Task: estimate the r2SCAN result for Sr2Pd3AuZn4 (space group P-4m2).
Answer: plasma frequency 4.28 eV, rms Fermi velocity 6.31 ×10⁵ m/s, resistivity times mean free path 18.4 ×10⁻¹⁶ Ω m², lowest plasma frequency 2.75 eV, highest plasma frequency 4.86 eV and resistivity times mean free path along best axis 14.9 ×10⁻¹⁶ Ω m²